| Compound | Symmetry | System | Functional | Remark | Isotropic ¹⁷⁷Hf hyperfine coupling a [MHz] | Axial ¹⁷⁷Hf hyperfine coupling b (A∥ = a + 2b) [MHz] |
|---|---|---|---|---|---|---|
| monoclinic HfO2 | P21/c | Sr on Hf's site next to W on Hf's site, charge -1, spin 1/2, about C1 symmetry, nucleus: Hf with 7 O at 2.03 to 2.24 Å, 3.55 Å from the atom with the most spin | DFT-HSE06 | hardly checked against measurements for such a metal; the isotropic part lacks core polarization | 6.08 | 0.39 |